{"formula": "Rh2IrCoMo2Ta2", "sg": "Pmmm", "case": "1/1 SL", "xc": "HSE06 hybrid DFT", "ΘD (elastic) [K]": 391.3}